First-principles data

polar-oriented GaN with SiO2 overlayers, Ga dangling bond (backed by three N) with Ge in place of the Ga (charge +2; 1.2 Å into the GaN from the interface at the Ga face (0001) of GaN; nearest its centre are Ge at 0.0 Å, N at 1.8 Å and N at 1.8 Å) in a stack
functional: PBEsol on HSE06 geometries
remark: atoms' shifts narrowly missed their lab check; one small model of the interface
defect-induced initial-state O 1s core-level shift for one atom 3.6 Å from the defect center: 0.94 eV
defect-induced initial-state N 1s core-level shift for one atom 3.6 Å from the defect center: 0.83 eV

TiN(111)/Hf0.5Zr0.5O2 (orthorhombic)/TiN(111) + 5.6 O/nm², interstitial N (1.5 Å outside the electrode's outer plane that the polarization points towards; nearest its centre are N at 0.0 Å, Ti at 2.1 Å and Hf at 2.1 Å) in a stack
functional: PBEsol on r2SCAN geometries
remark: atoms' shifts narrowly missed their lab check; one small model of the interface; the oxide has a head-to-head domain wall; includes a wider rearrangement of the stack
defect-induced O 1s XPS binding energy shift in the initial-state approximation for the one atom of the higher-valued of 2 types located 2.8 Å from the center of the defect: -0.07 eV
defect-induced initial-state O 1s core-level shift for one atom 3.0 Å from the defect center: -0.14 eV
defect-induced initial-state N 1s core-level shift for one atom 3.0 Å from the defect center: -0.04 eV
defect-induced initial-state O 1s core-level shift for one atom 3.1 Å from the defect center: -0.03 eV
mean initial-state N 1s core-level shift (CLS) in binding energy due to the defect for 2 atoms at 3.1 Å from its centre: -0.02 eV
mean initial-state O 1s core-level shift (CLS) in binding energy due to the defect for 3 atoms at 3.2 Å from its centre: -0.10 eV

amorphous ZrO2 on an amorphous Al2O3 substrate, O vacancy (charge +2; 1.1 Å into the amorphous Al2O3 from the interface; nearest its centre are O at 1.5 Å, Al at 1.7 Å and Al at 2.2 Å) in a stack
functional: PBEsol on HSE06 geometries
remark: atoms' shifts narrowly missed their lab check; one small model of the interface
initial-state O 1s core-level shift (CLS) in binding energy due to the defect for a single atom at 2.7 Å from its centre (lower in value of 2 inequivalent sites there): 0.18 eV
defect-induced O 1s XPS binding energy shift in the initial-state approximation for the one atom of the higher-valued of 2 types located 2.7 Å from the center of the defect: 0.76 eV
initial-state O 1s core-level shift (CLS) in binding energy due to the defect for a single atom at 2.9 Å from its centre (lower in value of 2 inequivalent sites there): 0.25 eV
defect-induced O 1s XPS binding energy shift in the initial-state approximation for the one atom of the higher-valued of 2 types located 2.9 Å from the center of the defect: 0.58 eV
defect-induced initial-state O 1s core-level shift for one atom 3.0 Å from the defect center: 0.28 eV
defect-induced initial-state Al 2p core-level shift for one atom 3.2 Å from the defect center: 0.60 eV

amorphous SiO2 on β-Ga2O3(-201), interstitial H (charge +1; 0.3 Å into the β-Ga2O3 from the interface; nearest its centre are H at 0.0 Å, O at 1.0 Å and Ga at 2.6 Å) in a stack
functional: PBEsol on HSE06 geometries
remark: atoms' shifts narrowly missed their lab check; one small model of the interface; a lower structure may be missing
defect-induced initial-state O 1s core-level shift for one atom 1.0 Å from the defect center: 2.27 eV
initial-state Ga 2p core-level shift (CLS) in binding energy due to the defect for a single atom at 2.6 Å from its centre (lower in value of 2 inequivalent sites there): 0.70 eV
defect-induced Ga 2p XPS binding energy shift in the initial-state approximation for the one atom of the higher-valued of 2 types located 2.6 Å from the center of the defect: 0.84 eV
defect-induced initial-state Ga 2p core-level shift for one atom 2.7 Å from the defect center: 0.72 eV
mean initial-state O 1s core-level shift (CLS) in binding energy due to the defect for 2 atoms at 2.9 Å from its centre: 0.50 eV
mean initial-state O 1s core-level shift (CLS) in binding energy due to the defect for 3 atoms at 3.0 Å from its centre: 0.44 eV